Computed values

Within GGA-PBEsol, BaLaAgS3 (Cmcm) is found to have a volume of 25.1 Å³ per atom.

Within PET-OMat-S+D3(BJ) (machine-learned potential), tetragonal MgB2Se4 (No. 87) is found to have a volume of 19.5 Å³ per atom.